Compound, Functional, Remark, Thermochemical reaction threshold ΔE(0 K) [eV]
gas-phase dissociative ionization e⁻ + Si(NMe2)3(OMe) → Si(NMe2)2(OMe) + NMe2⁺ (rearranged) + 2 e⁻, ωB97M-V//ωB97X-D3(BJ), not checked against measurements, 10.13
gas-phase dissociative ionization e⁻ + Ti(NMe2)2(OH) → Ti(NMe2)(OH) + NMe2⁺ (rearranged) + 2 e⁻, B2GP-PLYP-D3(BJ)//ωB97X-D3(BJ), not checked against measurements, 9.35